Calculated properties

Within vdW-DF, InBi₄Se₇ (P3̄m1) (remark: doubtful: the average over energy may be far from the value at the Fermi level itself, and can even change the other way) is found to have a density of states within about 0.4 eV of the Fermi level of 0.235 states/eV per atom.
A substitutional bismuth impurity at the silicon site in La₄SiAs₂Se (P2/m) (1 in every 4 substituted) was studied in HSE12 (remark: doubtful: the average over energy may be far from the value at the Fermi level itself, and can even change the other way), where its density of states within about 0.4 eV of the Fermi level equals 0.138 states/eV per atom.
A substitutional nickel impurity at the aluminum site in BaSrPdAl (R3m) (1 in every 7 substituted) was studied in HSE, where its density of states within about 0.4 eV of the Fermi level equals 0.719 states/eV per atom.
Ru₂Rh₃Co₅ (P3m1) was studied in DFT-LDA, where its density of states within about 0.4 eV of the Fermi level equals 1.306 states/eV per atom, its spin polarisation near the Fermi level equals -0.23 % and its largest spin moment on one atom equals 1.544 μB.
A neutral Pt-on-Ca antisite in CaYPt2 (P4/mmm) (32-atom cell) was studied in HSE, where its density of states within about 0.4 eV of the Fermi level equals 0.321 states/eV per atom.
Within GGA-PBEsol, a substitutional zinc impurity at the aluminum site in TiNbGaAl (Pmmm) (1 in every 8 substituted) is found to have a density of states within about 0.4 eV of the Fermi level of 0.567 states/eV per atom.
Within rev-vdW-DF2, Ta3Mo8 (C2/m) is found to have a density of states within about 0.4 eV of the Fermi level of 0.500 states/eV per atom.
Within GGA-PBEsol, Cl substituting for O (2-fold site) in PdHgRh2O6 (Cmmm) (1 in 18) is found to have a density of states within about 0.4 eV of the Fermi level of 0.604 states/eV per atom.
Within r²SCAN+SOC, Zr₁₀Ga₆C (P3̄1m) is found to have a density of states within about 0.4 eV of the Fermi level of 0.753 states/eV per atom.
Within GGA-PBEsol, the neutral tin self-interstitial in Ba₄SrSn₃O₁₂ (Im3̄m) (supercell of 40 atoms) is found to have a density of states within about 0.4 eV of the Fermi level of 0.000 states/eV per atom.
Within r²SCAN, Cl substituting for O (next to 3 Ir) in MoIr3O8 (R-3) (1 in 16) is found to have a density of states within about 0.4 eV of the Fermi level of 0.345 states/eV per atom.
Within r²SCAN, Pd₈Au (C2/m) is found to have a density of states within about 0.4 eV of the Fermi level of 1.645 states/eV per atom.
Y₄BiS₃ (Cmmm) was studied in WC, where its density of states within about 0.4 eV of the Fermi level equals 0.391 states/eV per atom.
A substitutional platinum impurity at the iridium site in Hf₂IrAl₃ (P6₃/mmc) (1 in every 6 substituted) was studied in r²SCAN, where its density of states within about 0.4 eV of the Fermi level equals 0.742 states/eV per atom.
Ge₂Si₃C₃ (Amm2) was studied in v2-sregTM, where its density of states within about 0.4 eV of the Fermi level equals 0.116 states/eV per atom.
Within r²SCAN, Pt3Ge4 (C2/m) is found to have a density of states within about 0.4 eV of the Fermi level of 0.305 states/eV per atom.